Simulation summary

vdW-DF predicts that Sr$_2$LaTe$_3$(11$\bar{2}$0) surface [P$\bar{3}$m1] (9.2 Å film) (remark: doubtful: it includes the strain energy of another functional's geometry) has a surface energy per unit area of 0.7 J/m².
HISS gives Ta$_2$SnO$_6$(010) surface [C2/m] (3.8 Å film) (remark: doubtful: it includes the strain energy of another functional's geometry) a surface energy per unit area of 0.6 J/m².